DFT results

Calculations on Cu$_{2}$Sc$_{2}$STe$_{3}$ (C2) with PBEsol yield a V/N of 22.2 Å^3/atom. Calculations on I$_{8}$Br$_{3}$Cl (P1) with r²SCAN+D3(BJ) yield an average distance between each Cl atom and its closest neighbour of 2.621 Å. Calculations on Fe$_{6}$BGe$_{2}$ (P$\bar{6}$2m) with MACE-MPA-0 (machine-learned potential) yield a bulk modulus of 157 GPa. With LDA, we obtain for α-Mg$_{2}$C$_{3}$ (-3.6% biaxial strain in the (001) plane) a V/N of 11.7 Å^3/atom. Calculations on Lu$_{2}$TiCo$_{3}$ (P2/m) with PBEsol yield a density of states within about 0.4 eV of the Fermi energy of 0.715 states/eV per atom, a spin polarisation in the vicinity of the Fermi level of 2.54 % and a maximum local spin moment of 0.504 μB. With SevenNet-l3i5 (machine-learned potential), we obtain for HgMg$_{3}$S$_{3}$Te (R3m) a V/N of 26.4 Å^3/atom. Calculations on WRu3 (P63/mmc) (on the lattice of TaRu3) with HSE06 yield a density of states within about 0.2 eV of the Fermi energy of 0.924 states/eV per atom. Calculations on Ta$_{5}$Pd$_{2}$ (I4/mmm) (+1.6% biaxial strain in the (001) plane) with LDA yield a density of states within about 0.2 eV of the Fermi energy of 0.865 states/eV per atom. With evGW0@r²SCAN, we obtain for Sr$_{2}$CuInO$_{3}$Te (P4/nmm) a theoretical minimum vertical band gap of 1.070 eV. Calculations on BaSrIn$_{2}$O$_{6}$ (Fm$\bar{3}$m) with r2SCAN yield a density ρ of 6.248 g/cc, an average nearest-neighbor distance ⟨d$_{NN}$⟩ of 2.264 Å, an a-axis lattice constant of 8.365 Å, an average distance from Ba to its 12 nearest neighbors of 2.957 Å and an average distance from Sr to its 12 nearest neighbors of 2.957 Å. Calculations on Pd$_{2}$GaSi (P4/mmm) with PBEsol yield a ΔH$_{f}$ of -0.50 eV per atom. Calculations on SnGe$_{2}$SiTe$_{8}$ (P$\bar{4}$) with PBEsol yield a Debye temperature from elastic wave velocities of 104.2 K.